- Ta3WCo2 (space group Fmm2), -0.75% biaxial strain in the (001) plane: DFT (r2SCAN) longest distance from W to its first shell of neighbours 3.214 Å, strain normal to the (001) plane 0.815 %
- ZrW2S5Se (space group Cm, no. 8), (001) plane strained biaxially by +0.75%: r2SCAN+rVV10 longest distance from W to its first shell of neighbours 2.819 Å, strain normal to the (001) plane -0.414 %